First-principles data

Within PBE, AuMgCa (Pnma) is found to have a magnetic moment per atom of 0.00 μB per atom.